zinc selenide (F-43m, no. 216), In substituting for Zn at the Zn core of a 30° Shockley partial, Burgers vector 1/6⟨112⟩, line along ⟨110⟩, glide plane (111), core structure: glide set, unreconstructed, one defect per 16.0 Å of line by DFT (r2SCAN) -> shortest interatomic distance to In at the core in charge state -1 2.56 Å, q_Löwdin(In) at the dislocation core, defect charge q = -1 -0.24 e, lowest-energy site to core center distance (q = -1) 0.1 Å, ΔV/V (Voronoi) of its most favorable site in the clean core (q = -1) 14.5 %